Calculated properties

r2SCAN gives orthorhombic TiOsSi (Ima2, #46) a mean Bader basin volume (Ti) of 9.4 Å³, a mean Bader basin volume (Os) of 20.0 Å³ and a mean Bader basin volume (Si) of 13.3 Å³. r2SCAN predicts that monoclinic Na3LaTb2S6 (C2/m, #12) has a mean Bader basin volume (Na) of 9.5 Å³, a mean Bader basin volume (La) of 20.7 Å³, a mean Bader basin volume (Tb) of 16.2 Å³ and a mean Bader basin volume (S) of 33.9 Å³. r2SCAN gives cubic HfAu3Al (Pm-3m, #221) a mean Bader basin volume (Hf) of 13.2 Å³, a mean Bader basin volume (Au) of 23.1 Å³ and a mean Bader basin volume (Al) of 7.0 Å³. r²SCAN+rVV10 gives tetragonal KTl2VSe4 (I-42m, #121) a mean Bader basin volume (K) of 21.0 Å³, a mean Bader basin volume (Tl) of 30.2 Å³, a mean Bader basin volume (V) of 10.9 Å³ and a mean Bader basin volume (Se) of 35.1 Å³. r²SCAN+rVV10 predicts that triclinic C10H13N3O6 (P1, #1) has a mean Bader basin volume (C) of 7.9 Å³, a mean Bader basin volume (H) of 4.1 Å³, a mean Bader basin volume (O) of 16.6 Å³ and a mean Bader basin volume (N) of 12.9 Å³. r²SCAN+rVV10 gives C8H7EuO9S (P-1) a mean Bader basin volume (Eu) of 14.4 Å³, a mean Bader basin volume (H) of 4.0 Å³, a mean Bader basin volume (C) of 9.3 Å³, a mean Bader basin volume (O) of 15.9 Å³ and a mean Bader basin volume (S) of 5.0 Å³. r²SCAN+U gives triclinic KV4(P4O13)(PO4)(P2O7) (P-1, #2) a mean Bader basin volume (K) of 21.6 Å³, a mean Bader basin volume (V) of 8.0 Å³, a mean Bader basin volume (P) of 2.8 Å³ and a mean Bader basin volume (O) of 15.2 Å³. r2SCAN predicts that tetragonal Y2NiN2 (I4/mmm, #139) has a mean Bader basin volume (Y) of 13.3 Å³, a mean Bader basin volume (Ni) of 17.3 Å³ and a mean Bader basin volume (N) of 13.7 Å³. r2SCAN predicts that orthorhombic Mg6Zn5Al (Cmmm, #65) has a mean Bader basin volume (Mg) of 6.4 Å³, a mean Bader basin volume (Zn) of 28.6 Å³ and a mean Bader basin volume (Al) of 30.7 Å³. r2SCAN gives hexagonal Ca (P6_3/mmc, #194) a mean Bader basin volume (Ca) of 37.4 Å³. r2SCAN gives tetragonal SrTiO3 (I4/mcm, #140) a mean Bader basin volume (Sr) of 15.4 Å³, a mean Bader basin volume (Ti) of 6.7 Å³ and a mean Bader basin volume (O) of 12.5 Å³. r2SCAN gives hexagonal BaAgZn (P6_3/mmc, #194) a mean Bader basin volume (Ba) of 29.6 Å³, a mean Bader basin volume (Ag) of 31.6 Å³ and a mean Bader basin volume (Zn) of 25.6 Å³. r2SCAN predicts that Ta6Nb5W (Immm) has a mean Bader basin volume (Ta) of 18.0 Å³, a mean Bader basin volume (Nb) of 17.0 Å³ and a mean Bader basin volume (W) of 20.7 Å³. r²SCAN+rVV10 gives monoclinic AgHg2Br5 (Cm, #8) a mean Bader basin volume (Ag) of 20.2 Å³, a mean Bader basin volume (Hg) of 21.6 Å³ and a mean Bader basin volume (Br) of 34.0 Å³. r²SCAN+rVV10 gives ZrS3 (Cmcm) a mean Bader basin volume (Zr) of 12.1 Å³ and a mean Bader basin volume (S) of 24.4 Å³. r²SCAN+rVV10 gives tetragonal Sr2ScAg3Sb4 (P-4m2, #115) a mean Bader basin volume (Sr) of 21.4 Å³, a mean Bader basin volume (Sc) of 14.2 Å³, a mean Bader basin volume (Ag) of 23.8 Å³ and a mean Bader basin volume (Sb) of 34.5 Å³. r2SCAN predicts that KAgCO3 (Ibca) has a mean Bader basin volume (K) of 18.9 Å³, a mean Bader basin volume (Ag) of 19.3 Å³, a mean Bader basin volume (C) of 3.0 Å³ and a mean Bader basin volume (O) of 14.9 Å³. r²SCAN+U gives orthorhombic GdMnO3 a mean Bader basin volume (Gd) of 13.9 Å³, a mean Bader basin volume (Mn) of 7.7 Å³ and a mean Bader basin volume (O) of 12.2 Å³. r²SCAN+U predicts that orthorhombic KNaMnO2 (Cccm, #66) has a mean Bader basin volume (K) of 19.8 Å³, a mean Bader basin volume (Na) of 8.5 Å³, a mean Bader basin volume (Mn) of 12.8 Å³ and a mean Bader basin volume (O) of 18.2 Å³. r2SCAN predicts that rhombohedral Y4Co3 (R-3m, #166) has a mean Bader basin volume (Y) of 18.0 Å³ and a mean Bader basin volume (Co) of 26.8 Å³. r2SCAN gives tetragonal La2Pd4ZnSn3 (P-4m2, #115) a mean Bader basin volume (La) of 23.4 Å³, a mean Bader basin volume (Pd) of 22.6 Å³, a mean Bader basin volume (Zn) of 16.2 Å³ and a mean Bader basin volume (Sn) of 22.3 Å³. r²SCAN+U+rVV10 gives triclinic CsSn2VBr8 (P-1, #2) a mean Bader basin volume (Cs) of 38.1 Å³, a mean Bader basin volume (Sn) of 24.9 Å³, a mean Bader basin volume (V) of 10.3 Å³ and a mean Bader basin volume (Br) of 37.3 Å³. r2SCAN gives HfMnAu6 (C2/m) a mean Bader basin volume (Hf) of 12.6 Å³, a mean Bader basin volume (Mn) of 11.5 Å³ and a mean Bader basin volume (Au) of 19.3 Å³. r2SCAN gives cubic YAl4Sn (F-43m, #216) a mean Bader basin volume (Y) of 16.4 Å³, a mean Bader basin volume (Al) of 19.2 Å³ and a mean Bader basin volume (Sn) of 25.9 Å³.